crystal & case & method & remark & core-level F 1s binding-energy shift (relative to F bonded to C in gaseous C4F6, a weighted mean over 6 such atoms) [eV] \\
\hline
clean m-HfO$_2$(001) & F atom (in C4F4; bonded to C; F-C 1.34 Å; one of 2 alike) of reacted hexafluorobutadiene (split into C4F4 (on Hf and O) and 2 × F (on Hf)), areal coverage of 0.95 per square nanometer & PBEsol ΔSCF on r2SCAN+rVV10 geometries & not checked against measurements; the surface is metastable, as it has a lower form; other products may be lower & -1.55 \\